DFT results

Q: What does DFT-PBEsol give for RhBiSe in P213 (+3% equibiaxial strain in (111), other strain components zero)?
A: The mean in-plane stress, positive in tension is 6.926 GPa.

Task: estimate the DFT (r2SCAN) result for zeta′-Au5Sn (under biaxial strain of +3% in the (0001) plane).
Answer: mean in-plane stress, positive in tension 3.031 GPa

Q: What does DFT-PBEsol give for In2Ga2SeTe3 in R3m (-3.6% equibiaxial strain in (0001), other strain components zero)?
A: The mean in-plane stress, positive in tension is -4.878 GPa.

Task: estimate the DFT-PBEsol result for Sr2TaNO3 in Immm (+3% equibiaxial strain in (001), other strain components zero).
Answer: mean in-plane stress, positive in tension 9.355 GPa

Task: estimate the DFT-PBEsol result for rutile SnO2 in P42/mnm (+3% biaxial strain in the (100) plane, other dimensions held).
Answer: mean in-plane stress, positive in tension 11.96 GPa

Task: estimate the DFT (r2SCAN) result for wolframite-type gallium tantalate (+2% equibiaxial strain in (010), other strain components zero).
Answer: mean in-plane stress, positive in tension 9.723 GPa

Task: estimate the DFT-PBEsol result for CoGaGe in P4/nmm (+2.4% biaxial strain in the (001) plane).
Answer: mean in-plane stress, positive in tension 5.381 GPa

Q: What does DFT (r2SCAN) give for Sr2Zn3Ga4Si in P-4m2 (+0.8% biaxial strain in the (001) plane)?
A: The mean in-plane stress, positive in tension is 0.835 GPa.

Q: What does DFT (LDA) give for IrMn in P4/mmm (+1.5% biaxial strain in the (001) plane, other dimensions held)?
A: The mean in-plane stress, positive in tension is 9.472 GPa.

Q: What does rev-vdW-DF2 give for carbonyl sulfide (COS) in R3m (under biaxial strain of +1% in the (10-10) plane)?
A: The mean in-plane stress, positive in tension is 0.220 GPa.

Task: estimate the DFT (r2SCAN) result for Li4OBr2 in I4/mmm (under biaxial strain of -1% in the (110) plane).
Answer: mean in-plane stress, positive in tension -0.742 GPa

Task: estimate the r2SCAN-L result for YPdGa in P-62m (under biaxial strain of -0.8% in the (0001) plane).
Answer: mean in-plane stress, positive in tension -1.253 GPa

Q: What does DFT (r2SCAN) give for beta-berlinite (aluminium phosphate) (under biaxial strain of +2% in the (0001) plane)?
A: The mean in-plane stress, positive in tension is 2.387 GPa.

Q: What does DFT (r2SCAN) give for CsCl-type NiMn (under biaxial strain of +1% in the (001) plane)?
A: The mean in-plane stress, positive in tension is 2.080 GPa.

Q: What does DFT-PBEsol give for PdSn4 in Ccce (+3% equibiaxial strain in (001), other strain components zero)?
A: The mean in-plane stress, positive in tension is 3.795 GPa.

Task: estimate the DFT (r2SCAN) result for Hf5RhRu4 in P4/mmm (under biaxial strain of -2% in the (001) plane).
Answer: mean in-plane stress, positive in tension -7.982 GPa